DFT results

1. ScNbSi₂ in Pmn2₁, +1.2% (010) biaxial strain: PET-MAD-S 1.6 (machine-learned potential) energy difference ΔE with respect to the unstrained lattice 4.014 meV/atom, average in-plane normal stress (+ tensile, − compressive) 3.137 GPa
2. GaNi₂Al in Fm-3m: DFT-PBEsol calculated density 7.554 g/cm³, avg. NN distance r_NN 2.482 angstrom, a 5.731 angstrom, mean Ga-site bond distance (CN = 8) 2.482 angstrom
3. ZrMo₂O₈ (zirconium molybdate), nanosheet, biaxially strained in plane by +2%: CHGNet 0.3.0+D3(BJ) (machine-learned potential) energy difference ΔE with respect to the unstrained lattice 3.822 meV/atom, avg. in-plane σ_2D (tension > 0) 1.094 N/m
4. AuAgHg2 in Pmm2, -0.75% biaxial strain in the (001) plane: DFT-PBEsol a 3.034 angstrom, lattice parameter b 4.706 angstrom, lattice parameter c 5.243 angstrom, calculated density 15.66 g/cm³, avg. NN distance r_NN 2.920 angstrom, smallest first-neighbour distance of silver 2.918 angstrom
5. TiN (titanium mononitride), -2% (110) biaxial strain: DFT-PBEsol calculated density 5.685 g/cm³, avg. NN distance r_NN 2.060 angstrom, smallest first-neighbour distance of nitrogen 2.060 angstrom, longest N bond length in the first coordination shell 2.095 angstrom, strain along the (110) plane normal 1.309 % [experimental value: unstrained TiN (Fm-3m): density = 5.43 g/cm³ (theoretical (fully dense) value)]
6. SnCdSSe in Pm: DFT (LDA) D(E) averaged from about 0.2 eV below to about 0.2 eV above E_F 0.096 states/eV per atom
7. NbNi₉Al₂ in P4/mmm, uniaxially strained by -1.5% along [100]: DFT-PBEsol computed energy band gap 0.00 eV
8. PbBi₂Se₄, nanosheet, uniaxial strain ε_yy = +3%, y in-plane and ⊥ shortest lattice vector: SCAN E_vac − E_CBM 5.19 eV